Simulation summary

When HfPbCSn (P3m1) is calculated with r2SCAN, the density of states within about 0.2 eV of the Fermi level is 0.514 states/eV per atom. When Fe2Pt3Mn3 (P4mm, #99) is calculated with PBEsol (remark: doubtful), the density of states within about 0.2 eV of the Fermi level is 1.085 states/eV per atom, the spin polarisation near the Fermi level is -11.77 % and the largest spin moment on one atom is 2.615 μB. We ran PBE+D3(BJ) on LiCu4PBi2 (P4/mmm) and found that its density of states within about 0.2 eV of the Fermi level is 0.306 states/eV per atom. We ran PBE on α-Ti (P63/mmc) and found that its density of states within about 0.2 eV of the Fermi level is 1.043 states/eV per atom and its mean Fermi velocity is 2.801 10⁵ m/s. We ran r²SCAN+rVV10 on Fe2SSe (P4/nmm, #129) (+1.5% biaxial strain in the (001) plane) (remark: doubtful) and found that its density of states within about 0.2 eV of the Fermi level is 0.593 states/eV per atom. We ran rSCAN on HfWCSi (R3m, #160) (-1% biaxial strain in the (0001) plane) and found that its density of states within about 0.2 eV of the Fermi level is 0.445 states/eV per atom and its mean Fermi velocity is 4.121 10⁵ m/s. When TlSe (P63/mmc, #194) is calculated with PBEsol, the density of states within about 0.2 eV of the Fermi level is 0.512 states/eV per atom and the mean Fermi velocity is 5.626 10⁵ m/s. When CuAlO2 (I4mm, #107) (at 8 GPa) is calculated with r²SCAN+D3(BJ), the density of states within about 0.2 eV of the Fermi level is 0.280 states/eV per atom and the mean Fermi velocity is 3.072 10⁵ m/s. When ε-TaN (P-62m, #189) (+1.6% uniaxial strain along [0001]) is calculated with PBE, the density of states within about 0.2 eV of the Fermi level is 0.096 states/eV per atom. When CoPdGe2 (P21, #4) (-1% biaxial strain in the (001) plane) is calculated with PBEsol, the density of states within about 0.2 eV of the Fermi level is 0.500 states/eV per atom, the energy relative to the unstrained cell is 0.807 meV/atom and the mean in-plane stress, positive in tension is -0.856 GPa. We ran PBE on Sr2HfRuO6 (C2/m) (+2% biaxial strain in the (001) plane, other dimensions held) and found that its density of states within about 0.2 eV of the Fermi level is 0.295 states/eV per atom, its spin polarisation near the Fermi level is -99.23 %, its largest spin moment on one atom is 1.407 μB, its energy relative to the unstrained cell is 10.91 meV/atom and its mean in-plane stress, positive in tension is 6.710 GPa. We ran PBEsol on HfVSi4 (Amm2, #38) (at 10 GPa) and found that its density of states within about 0.2 eV of the Fermi level is 0.555 states/eV per atom.